Computed values

Hg2SnGeAs2P2 (space group C2) / PBEsol / energy of formation: 0.02 eV per atom